Calculated properties

At the PET-OMat-S (machine-learned potential) level, substitutional copper on the platinum site in Pt3In2 (P63/mmc) (on 1 of 24 sublattice sites) shows a substitutional energy of 0.61 eV.

According to r²SCAN-L, substitutional mercury on the aluminum site (site 3 of 3) in La2CoAl8 (Cmmm) (on 1 of 24 sublattice sites) (remark: doubtful: the cell isn't fully relaxed) has a substitutional energy of 0.92 eV.